Computed values

- CoNi [R-3m]: PET-OMat-S (machine-learned potential) ΔH_f 0.01 eV per atom
- WReS2Se2 [P3m1]: DFT-LDA (remark: doubtful: it includes the strain energy of another functional's geometry) ΔH_f -0.55 eV per atom